Calculated properties

trigonal As5 Ga6 P1 [P3m1], at the lattice parameters of Al6PAs5 by r²SCAN → calculated band gap 1.03 eV
tetragonal As1 Ca6 Cl6 P1 [P4/mmm] by PBE (remark: without LO-TO splitting) → highest optical phonon frequency at Γ 279 cm-1